Computed values

(0001) face of β-Si3N4 bearing 6.0 NH2 and 6.0 NH per 100 Å², reaction N-H* + AlH3(NEtMe2) → N-AlH2(NEtMe2)* + H2 (first ligand exchange), 1.50 nm² cell | transition-state theory on rev-vdW-DF2//r2SCAN+rVV10 (remark: r2SCAN+rVV10 missed its lab check on barriers) | log10 of the rate constant of crossing the barrier in s⁻¹ (from the adsorbed state, 100 °C): 0.7 | log10 of the rate constant of crossing the barrier in s⁻¹ (from the adsorbed state, 200 °C): 3.3 | log10 of the rate constant of crossing the barrier in s⁻¹ (from the adsorbed state, 300 °C): 5.0 | log10 of the rate constant of crossing the barrier in s⁻¹ (from the adsorbed state, 400 °C): 6.2
NH2/H-terminated Si(100)-(2×1) (one of each per dimer, all NH2 on one side of the row), etch step (*Si)2(*SiH)Si(NH2) + HF(g) + HF(g) → (*Si)(*SiH)SiF(NH2) + *SiH + HF(g) (HF breaking the Si-Si back bond, with a second HF as the proton's relay), 1.18 nm² cell | transition-state theory on RPBE//r2SCAN+rVV10 (remark: r2SCAN+rVV10 missed its lab check on barriers; a higher saddle may lie on the way; a lower path may exist; the relay never takes the proton) | log10 of the rate constant of crossing the barrier in s⁻¹ (from the adsorbed state, 25 °C): -19.9 | log10 of the rate constant of crossing the barrier in s⁻¹ (from the adsorbed state, 250 °C): -5.3 | log10 of the rate constant of crossing the barrier in s⁻¹ (from the adsorbed state, 600 °C): 2.6
hydroxylated α-quartz SiO2(10-10) with 7.6 vicinal silanols nm⁻², etch step (*O)3Si(OH) + HF(g) + NH3(g) → (*O)2SiF(OH) + *OH + NH3(g) (HF breaking the Si-O back bond, with NH3 as the proton's relay), 1.31 nm² cell | transition-state theory on RPBE//r2SCAN+rVV10 (remark: r2SCAN+rVV10 missed its lab check on barriers; a higher saddle may lie on the way; a proton is already shared or passed in the adsorbed state) | log10 of the rate constant of crossing the barrier in s⁻¹ (from the adsorbed state, 25 °C): -24.4 | log10 of the rate constant of crossing the barrier in s⁻¹ (from the adsorbed state, 600 °C): 0.4
Ge(111) surface with each topmost Ge atom bonded to one H atom, etch step (*Ge)3Ge(OH) + H2O(g) + H2O(g) → (*Ge)2Ge(OH)2 + *GeH + H2O(g) (H2O breaking the Ge-Ge back bond, with a second H2O as the proton's relay), 1.25 nm² cell | transition-state theory on RPBE//r2SCAN+rVV10 (remark: r2SCAN+rVV10 missed its lab check on barriers) | log10 of the rate constant of crossing the barrier in s⁻¹ (from the adsorbed state, 25 °C): -38.1
Si0.5Ge0.5(100)-(2×1):H (one H per dimer atom), etch step (*Si)2(*SiH)Ge(OH) + H2O(g) + H2O(g) → (*Si)2Ge(OH)2 + *SiH2 + H2O(g) (H2O breaking the Ge-Si dimer bond, with a second H2O as the proton's relay), at the Ge that starts bonded to O at 1.81, Si at 2.40, Si at 2.41 and Si at 2.46 Å, whose 2.46 Å bond breaks, 1.22 nm² cell | transition-state theory on HSE06-D3(BJ)//r2SCAN+rVV10 (remark: r2SCAN+rVV10 missed its lab check on barriers; a lower path may exist; one random arrangement of the alloy; the saddle may be that of another motion) | log10 of the rate constant of crossing the barrier in s⁻¹ (from the adsorbed state, 25 °C): -13.4 | log10 of the rate constant of crossing the barrier in s⁻¹ (from the adsorbed state, 250 °C): -2.4 | log10 of the rate constant of crossing the barrier in s⁻¹ (from the adsorbed state, 600 °C): 3.3
hydroxylated Al2O3(0001) of the α phase, with 15.3 bridging OH groups per nm², reaction O-H* + O-Ta(NMe2)4* → (O)2Ta(NMe2)3* + HNMe2 (later ligand exchange; following O-H* + Ta(NMe2)5 → O-Ta(NMe2)4* + HNMe2; the grafted Ta is bonded to one O of the surface), 1.37 nm² cell | transition-state theory on RPBE//r2SCAN+rVV10 (remark: r2SCAN+rVV10 missed its lab check on barriers; a lower path may exist) | log10 of the rate constant of crossing the barrier in s⁻¹ (100 °C): 1.1 | log10 of the rate constant of crossing the barrier in s⁻¹ (200 °C): 3.6 | log10 of the rate constant of crossing the barrier in s⁻¹ (300 °C): 5.3 | log10 of the rate constant of crossing the barrier in s⁻¹ (400 °C): 6.4